DFT results

Si2Ge2H, free-standing 2D crystal, Br substituted for the outermost H atoms by HSE06@PBE → E_vac − E_CBM 4.64 eV
GeCrTe3 (R-3), free-standing 2D crystal, 1L by r2SCAN+rVV10 → E_vac − E_CBM 4.47 eV
galena (lead sulphide), (001)-oriented surface, thickness t = 14.8 Å by DFT (PBEsol) → E_vac − E_CBM 3.65 eV [lab value: PbS (Fm-3m): electron affinity = 4.6 eV (300 K)]
diaspore-type HGaO2 (010), thickness t = 7.4 Å by DFT (PBE) → E_vac − E_CBM 4.14 eV